An In atom (bonded to 6 O; 2.66 Å from the defect) (the lower in shift of 2 such) at an O vacancy holding two H (charge +2; as one H on metal and a hydroxyl; the missing O was bonded to 4 In; nearest metals In at 2.0 Å, In at 2.3 Å, In at 2.4 Å, In at 3.0 Å and In at 3.7 Å) in In2O3 in the amorphous state was studied in r2SCAN (remark: not checked against measurements; a learned potential made the glass; without the cell's charged background, about 0.2 eV higher per unit of positive charge; with the core hole its sign may differ), where its initial-state In 1s core-level binding energy shift relative to the In average in the defect-free film equals -0.04 eV and its initial-state indium 1s core-electron binding energy minus that of the same atom without the defect equals 0.33 eV.